First-principles data

ωB97M-V//r²SCAN+rVV10 gives the reaction O-H* + Si2H6 → O-SiH2(SiH3)* + H2 on a-HfO2 slab with 6.7 surface OH per nm² (1.19 nm² of surface per supercell) (remark: not checked against measurements; one patch of a glass that a learned potential made) an energy of the adsorbed products relative to the separated reactants of -0.57 eV, a reaction energy including product desorption, relative to the separated reactants of -0.44 eV and an energy of desorption of the volatile product of 0.13 eV.
optB88-vdW//r²SCAN+rVV10 gives the reaction Mo(CO)6 → Mo(CO)5* + CO* (and then CO leaves to the gas) on Cu(100) surface with a c(2×2) half layer of Cl in fourfold hollows (1.01 nm² of surface per supercell) (remark: not checked against measurements) an energy of the adsorbed products relative to the separated reactants of 0.33 eV, a reaction energy including product desorption, relative to the separated reactants of 0.55 eV and an energy of desorption of the volatile product of 0.22 eV.
optB88-vdW//r²SCAN+rVV10 predicts that the reaction HfCl4 → HfCl3* + Cl* at a full inhibitor layer of aniline (bound by aniline → C6H6N* + ½ H2; 4.0 per nm²) on Ru(0001) with O adatoms occupying 25% of the hcp hollow sites in a (2×2) array (1.76 nm² of surface per supercell) (remark: not checked against measurements; includes a rearrangement of the surface; other bonds change too; the inhibitors move aside, over an unknown barrier) has an energy of the adsorbed products relative to the separated reactants of -0.80 eV.
optB88-vdW//r²SCAN+rVV10 gives the reaction [C2H3O2]* + Ru(cymene)(chd) → [C2H3O2]Ru(cymene)* + chd (Ru(cymene)(chd) = (1,3-cyclohexadiene)(p-cymene)ruthenium) at a full inhibitor layer of acetic acid (bound by AcOH → C2H3O2* + ½ H2; 5.6 per nm²), less one molecule per cell, on TiN(100) (clean surface) (1.78 nm² of surface per supercell) (remark: not checked against measurements; a higher saddle may lie on the way; from a constrained structure, not a true saddle) an apparent barrier (transition state vs. separated reactants) of 2.46 eV and a reaction barrier from the adsorbed state of 3.72 eV.